Computed values

According to r2SCAN, TmY7Ac8O24 in P1 (remark: 4f moments left out) has a magnetization M of 0.00 μB/atom.
According to r2SCAN, Cu2MgO4 in P2/c has a cell volume per atom of 10.9 A^3/atom.
At the r2SCAN+U level, CuBe3AlO5 in P3m1 shows a bulk modulus B_0 of 208 GPa.
At the r2SCAN level, TiAl4 in I4/m shows a shear elastic modulus of 49 GPa and a tensile modulus of 126 GPa.
According to HSE06, Au3Sn2Si3P6 in I-43m has a calculated direct gap E_g^dir of 0.33 eV.
At the r2SCAN+rVV10 level, the (111) surface plane of ThSnS in P4/nmm shows a workfunction of 3.18 eV.
At the r2SCAN level, HoS2 in P-1 (temperature: 300) shows a κ_L,c(300 K) from DFT (r2SCAN) + phonon BTE of 3.15 W/(m·K).
According to r2SCAN, Ca2N in Pbcn has a volumetric mass density of 2.49 g/cm3, a signed distance to the hull of all other phases (positive above) of 190 meV atom⁻¹, an E_coh per atom of 3.69 eV per atom and a total density of states (TDOS) at E_F of 0.22 per eV per atom.
At the r2SCAN level, CuB3SeS3 in Immm shows a bulk modulus B_0 of 89 GPa.
According to r2SCAN, Ti2Nb5B in Cmcm has a maximum local magnetic moment of 0.56 μB, a magnetisation μ_0M of 0.00 T, a magnitude of the spin polarization at the Fermi level of 0.00 % and an energy by which FM order is favored over the best competing order of -8 meV per magnetic atom.
At the r2SCAN level, the (100) surface of TlLaTeSe in F-43m shows an ionization potential (IP) of 4.57 eV.
At the r2SCAN level, MgNi6As4 in P-6m2 shows a volumetric mass density of 7.66 g/cm3, a signed distance to the hull of all other phases (positive above) of 41 meV atom⁻¹, an E_coh per atom of 4.04 eV per atom and a total density of states (TDOS) at E_F of 0.51 per eV per atom.
According to HSE06, Cu2ZnGaSi2P3S3 in P3_1 has a min[E_CB2(k) − E_CB1(k)] for k near the CBM (HSE06, up to 5 eV) of 0.01 eV and a limited electron density-of-states effective mass (HSE06) of 1.30 m_e.
According to r2SCAN+rVV10, InSiSe3 in P-31m has a magnetization M of 0.00 μB/atom.
According to HSE06, Hf2ZrN4 in R-3m has a magnetization M of 0.00 μB/atom.
At the r2SCAN+rVV10 level, the (010) surface plane of Zn3Te2Se in Cc shows a surface energy σ of 0.46 J/m^2.